## dissociation of adsorbed SiCl4 into SiCl3* and Cl* on Si-terminated WSi2(112) (tetragonal phase) bearing 4.8 CH3 per nm², lateral cell area: 1.24 nm²
harmonic transition-state theory on RPBE//rev-vdW-DF2 results
remark: only an estimate, as no saddle converged; may be too fast, as any rise to the separated fragments isn't counted; the reactant is unbound in this method, so this means little
log10 of the forward rate constant in s⁻¹ (200 °C): -11.5
log10 of the forward rate constant in s⁻¹ (300 °C): -7.2
log10 of the forward rate constant in s⁻¹ (400 °C): -4.2

## bond-scission step SiI2N(C(CH3)(NCH3))(CH3)* -> SiIN(C(CH3)(NCH3))(CH3)* + I* on Ni/Si-terminated NiSi(010) in the b < a < c axis setting
harmonic transition-state theory on r²SCAN+rVV10//rev-vdW-DF2 results
remark: the same calculation in rev-vdW-DF2 missed its lab check on barriers
log10 of the forward rate constant in s⁻¹ (200 °C): 11.9
log10 of the forward rate constant in s⁻¹ (300 °C): 12.0
log10 of the forward rate constant in s⁻¹ (400 °C): 12.0
log10 of the backward rate constant in s⁻¹ (300 °C, per site at unit coverages): 5.8

## CHCHCCHCH* dissociation into CHCHCCH* and CH* on Ir(100)
harmonic transition-state theory on rev-vdW-DF2 results
remark: this method missed its lab check on barriers
log10 of the forward rate constant in s⁻¹ (200 °C): -1.3
log10 of the forward rate constant in s⁻¹ (300 °C): 1.2
log10 of the forward rate constant in s⁻¹ (400 °C): 3.0
log10 of the backward rate constant in s⁻¹ (300 °C, per site at unit coverages): -1.0

## Si2H6* → SiH3SiH2* + H* on Rh(211) precovered with 5.6 Cl/nm², lateral cell area: 1.07 nm²
harmonic transition-state theory on RPBE//rev-vdW-DF2 results
remark: an adsorbed state may be short-lived; only a state on top of the layer, and a chemisorbed one may have been missed; it may split as it lands; the saddle has no imaginary mode on a rigid slab; the saddle is mainly another motion than the bond's breaking; the reactant is unbound in this method, so this means little
log10 of the forward rate constant in s⁻¹ (200 °C): 9.0
log10 of the forward rate constant in s⁻¹ (300 °C): 9.5
log10 of the forward rate constant in s⁻¹ (400 °C): 9.8